Relaxed structures from a DFT study of Al on Si's site next to B on Si's site in HfSiO4 (I41/amd)

They can include metastable forms and reference structures, such as a clean host or a free molecule. Learned potentials proposed many of the starting structures, and made any amorphous part.

A periodic cell (AlBHf30O120Si28, charge -2), relaxed in HSEsol:
180
Lattice="9.8199 3.2733 8.8908 3.2733 -9.8199 -8.8908 -3.2733 9.8199 -8.8908" pbc="T T T"
O -0.002 1.189 -15.891
O 1.215 -3.266 -14.398
O 1.204 -0.008 -13.745
Hf 3.281 0.007 -13.336
Si 0.007 3.27 -13.342
O 3.279 -2.066 -12.929
O 3.27 2.064 -12.927
O 0.002 2.064 -12.271
O 0.008 4.478 -12.269
Si 3.275 -3.278 -11.86
Si 3.274 3.278 -11.863
O 2.067 -0.001 -11.447
O 4.477 -0.01 -11.439
O -2.049 6.522 -11.428
O 2.07 -3.268 -10.785
O 4.48 -3.28 -10.786
O 2.061 3.283 -10.793
O 4.462 3.268 -10.768
Si 3.251 -6.558 -10.388
Si 3.271 -0.002 -10.369
Hf -0.009 3.274 -10.377
Hf 6.547 3.284 -10.389
O 0.025 1.207 -9.979
O 0.016 5.341 -9.965
O 6.541 -1.213 -9.943
O 6.554 1.203 -9.904
O 3.25 -7.763 -9.307
O 3.252 -5.348 -9.312
O 3.272 -1.21 -9.297
O 3.272 1.205 -9.296
O 3.297 5.355 -9.307
Hf 3.274 -3.281 -8.895
Si 0.01 -0.002 -8.908
Si 6.55 -0.013 -8.862
Hf 3.279 3.281 -8.899
Si 0.004 6.546 -8.89
O 1.214 -3.277 -8.48
O 5.329 -3.271 -8.484
O 1.219 3.279 -8.488
O 5.328 3.271 -8.465
O 7.759 3.265 -8.46
O 5.323 -6.554 -7.841
O 1.215 -0.008 -7.833
O 5.337 -0.012 -7.796
O 7.756 -0.028 -7.788
O -1.198 6.534 -7.811
O 1.216 6.555 -7.824
Hf 3.269 -6.559 -7.411
Si 6.539 -3.269 -7.412
Hf 3.268 -0.001 -7.4
Si 0.011 3.276 -7.415
Si 6.542 3.273 -7.405
Hf 3.284 6.562 -7.414
O 3.28 -4.486 -7.001
O 3.281 -2.072 -6.997
O 9.82 2.036 -6.992
O 3.264 2.07 -6.998
O 3.265 4.49 -7
O 6.527 -4.48 -6.352
O 0.02 2.066 -6.352
O 0.011 4.488 -6.35
O 6.539 -2.061 -6.341
O 6.538 2.068 -6.326
O 6.54 4.481 -6.328
O 0.003 8.609 -6.339
Hf 6.576 -6.545 -5.958
Si 3.298 -3.28 -5.922
Hf 6.549 0 -5.915
Si 9.815 3.249 -5.929
Si 3.248 3.28 -5.926
Hf 0.004 6.544 -5.928
Hf 6.547 6.55 -5.918
O 4.478 -6.553 -5.527
O 2.068 -0.006 -5.521
O 4.482 0.002 -5.509
O 8.611 0.01 -5.5
O 8.612 6.541 -5.515
O 2.067 6.558 -5.522
O 4.48 6.554 -5.516
O 8.683 -3.276 -4.951
O 4.509 -3.274 -4.855
O 2.037 3.278 -4.859
O 4.462 3.277 -4.855
O 8.606 3.269 -4.852
O 2.068 9.833 -4.854
O 2.085 -3.28 -4.849
Hf 6.646 -3.277 -4.486
Hf -0.099 3.264 -4.487
Si 3.267 -0.002 -4.447
Si 9.824 0 -4.438
Hf 6.533 3.284 -4.433
Si 3.271 6.559 -4.445
O 6.563 -5.335 -4.045
O 6.559 -1.201 -4.038
O -0.019 1.202 -4.042
O 6.539 1.216 -4.024
O -0.008 5.338 -4.046
O 6.542 5.345 -4.026
O 6.552 7.749 -4.027
O 3.274 -1.208 -3.372
O 9.824 -1.187 -3.36
O 3.27 1.206 -3.377
O 9.821 1.218 -3.377
O 3.267 5.342 -3.385
O 3.27 7.758 -3.369
O 9.819 -5.315 -3.264
Hf 9.82 -3.308 -3.071
Hf 3.303 -3.277 -2.969
Si 6.547 0.002 -2.959
Hf 3.24 3.278 -2.977
Hf 9.816 3.273 -2.965
Si 6.548 6.548 -2.936
Hf 3.282 9.854 -2.928
O 5.354 -3.265 -2.554
O 7.768 -3.255 -2.583
O 11.87 -3.269 -2.584
O 1.187 3.264 -2.562
O 5.327 3.299 -2.544
O 7.743 3.299 -2.541
O 5.358 9.784 -2.531
O 1.213 -0.003 -1.899
O 5.336 -0.002 -1.892
O 7.753 0.013 -1.887
O 5.332 6.549 -1.883
O 7.765 6.548 -1.886
Si 6.568 -3.257 -1.495
Hf 3.27 0 -1.485
Hf 9.821 -0.018 -1.487
Si 6.534 3.299 -1.46
Hf 3.285 6.553 -1.488
Si 6.565 9.791 -1.457
O 3.275 -2.066 -1.071
O 9.822 -2.054 -1.066
O 3.253 2.065 -1.09
O 9.832 2.063 -1.087
O 3.238 4.483 -1.095
O 9.82 -4.488 -1.02
O 6.566 -2.052 -0.414
O 6.537 2.076 -0.415
O 6.541 4.506 -0.379
O 6.559 8.591 -0.365
O 6.558 11.004 -0.396
Si 9.822 -3.261 -0.001
Hf 6.55 0.033 0.012
Si 3.255 3.277 -0.023
Hf 6.537 13.064 0.003
Hf 6.547 6.541 0.143
O 2.063 -0.009 0.404
O 4.476 0.001 0.405
O 8.619 0.003 0.414
O 4.461 6.548 0.403
O 8.635 6.548 0.4
O 4.468 3.288 1.025
O 8.617 3.284 1.029
O 11.025 -3.256 1.088
O 8.618 -3.249 1.087
Si 3.269 -0.005 1.478
Si 9.828 -0.003 1.485
Hf 6.544 3.359 1.541
Hf 6.551 9.728 1.529
O 6.549 -1.195 1.899
O 6.551 1.216 1.88
O 6.547 5.426 1.984
O 6.549 7.691 1.999
O 3.257 1.2 2.548
O 9.826 -1.205 2.564
O 9.842 1.201 2.555
Hf 9.785 3.27 2.939
Si 6.554 0.025 2.969
B 6.547 6.547 2.97
O 5.288 3.26 3.281
O 7.802 3.26 3.284
O 7.685 6.543 3.939
O 7.764 0.011 4.043
Al 6.544 3.269 4.448
Hf 9.828 -0.003 4.458
O 9.825 2.054 4.863
O 6.549 2.017 5.624
Si 9.818 3.27 5.924
O 8.631 3.257 7.019
